Simulation summary

[r²SCAN] Zr₅GaSn₃ (P6₃/mcm, #193): reflectivity (450 nm) = 45 %, reflectivity (550 nm) = 49 %, reflectivity (633 nm) = 50 %, reflectivity (650 nm) = 50 %
[r2SCAN+rVV10] La₈PdAs₃Te₄ (R-3m, #166): net spin magnetisation including spin-orbit coupling = 1.63 μB per formula unit
[r²SCAN] VRhIr (Cmcm, #63): volume = 13.6 Å3/atom
[r²SCAN] La₂MgCu₃Ge₄ (P-4m2, #115): modulus of rigidity = 48.1 GPa, E-modulus = 122 GPa, Poisson's ratio = 0.27, density = 6.82 g/cc, hydrostatic bulk modulus = 88.7 GPa, universal anisotropy = 0.46
[r2SCAN+rVV10] NaLa5Se8 (I-4): electron density-of-states effective mass = 0.73 m₀, effective density of states in the conduction band at room temperature = 1.6e+19 cm⁻³, energy separation between the two lowest conduction bands = 0.15 eV, hole mass = 1.1 m₀, effective hole mass for density of states calculations = 4.4 m₀, effective density of states in the valence band at room temperature = 2.3e+20 cm⁻³
[r²SCAN] Ni₂PtSi₂ (P4/mbm, #127): ΔE_f = -0.49 eV/atom
[r²SCAN] ZnNiOS (P6₃mc, #186): K/G = 2.51, longitudinal sound velocity v_L = 5.77 km s⁻¹, S-wave velocity V_S = 2.94 km s⁻¹, average acoustic velocity = 3.30 km s⁻¹, Debye temperature = 411 K, κ_L,min = 1.1 W/(m K)
[r2SCAN+rVV10] Bi₂Sn₃Te₆ (R-3m, #166): energy separation ΔE to the next valence band = 0.30 eV
[r2SCAN+rVV10 shifted to the HSE06 gap] RbKCdBr₄ (P2₁/m, #11): direct absorption onset at α = 1 μm⁻¹ = 4.45 eV, computed absorption onset relative to the band gap = 0.06 eV, direct absorption onset at α = 10 μm⁻¹ = 5.15 eV, absorption coefficient at 589 nm from direct transitions = 0.00 per μm, η_max of an ideal 0.5 μm thick solar cell (direct transitions only) = 0.0 %
[r²SCAN] Cu₉Ta₁₆O₄₈ (Fmmm, #69): net spin magnetisation including spin-orbit coupling = 6.98 μB per formula unit
[r²SCAN] ScTaFeCo (F-43m, #216): volume = 14.6 Å3/atom
[r²SCAN] CuMnHfSe₄ (Imma, #74): computed energy gap = 0.00 eV
[r²SCAN] CaFeRhGe₂ (I-4m2, #119): elastic stiffness constant C11 = 159 GPa, elastic stiffness constant C12 = 62.1 GPa, elastic stiffness constant C13 = 75.9 GPa, elastic stiffness constant C33 = 157 GPa, elastic stiffness constant C44 = 57.1 GPa, elastic stiffness constant C66 = 55.0 GPa
[r²SCAN] CaRhGe₃ (I4mm, #107): average QTAIM charge of Ca = 1.43 e, average QTAIM charge of Rh = -0.94 e, average QTAIM charge of Ge = -0.16 e
[r2SCAN+rVV10] CsLiPaCl₆ (P-31c, #163): ΔE_f = -2.28 eV/atom
[HSE06] SrCaB5O9Cl·H2O (P1): computed smallest direct gap = 7.31 eV, computed SOC-corrected band gap = 7.15 eV